DFT results

Formula, Space group, System, Method, Remark, Result
RbZn2InO4, R-3m, temperature: 300, Boltzmann equation in r2SCAN, -, "BTE-calculated mean phonon thermal conductivity κph at 300 K using the r²SCAN functional 11.67 W/(m·K); r2SCAN phonon thermal conductivity κph in the direction of poorest heat conduction at 300 K 8.35 W/(m·K); κph anisotropy (most conductive over least conductive direction) at T = 300 K in r2SCAN 1.6; r2SCAN average phonon linewidth-to-frequency ratio at 300 K 1.9 %; relative coherence contribution to the lattice thermal conductivity at 300 K (BTE, r2SCAN) 1.94 %"
AgGe2P3, Cmc21, -, HSE06+D3, -, V/N 20.2 A^3/atom
CdGaAsS, Pmn21, "wavelength: 530, thickness: 600, diameter: 10, bias: 0.5, gap: HSE06, bands: semilocal, shift: -0.17", AMSET (on r2SCAN's bands), with an input set by hand, photodiode electron mobility μn 1188.8 cm²/Vs; μp in the photodiode 189.3 cm²/Vs
AuSbTe4, P-3m1, "wavelength: 633, thickness: 10", r2SCAN+D4, -, mean absorption cross section per unit volume of a small sphere in water at wavelengths from 400 to 700 nm 14.6 μm² per μm³; mean absorption cross section per unit volume of a small sphere in water at wavelengths from 700 to 1350 nm 2.1 μm² per μm³; imaginary part of the interband dielectric function averaged over 800–2500 nm 79.8
Mg10Ti4TaCO9N5, P3m1, -, r2SCAN, -, theoretical density 4.89 g cm⁻³; E_hull (compound itself excluded from the hull) 25 meV atom⁻¹; cohesive energy 5.78 eV atom⁻¹; density of states at the Fermi energy 0.14 per eV per atom
Sc4O3N, Pm-3m, -, r2SCAN, -, "α²F-weighted log-average phonon energy from r2SCAN 35.4 meV; λL (clean limit, r2SCAN) 38 nm; clean-limit coherence length (r2SCAN) 139 nm; relative width of the superconducting gap distribution on the Fermi surface (r2SCAN functional) 50 %; λ⟨ω²⟩ (r2SCAN) 861 meV²; depairing critical current density in the clean limit 49 MA/cm²"
CdGa2SnN4, Pmn21, -, DD-r2SCANH with spin-orbit coupling, -, theoretical VBM–CBM gap 1.78 eV
LiPtSb, P63/mmc, -, r2SCAN, -, ΔHf -0.64 eV atom⁻¹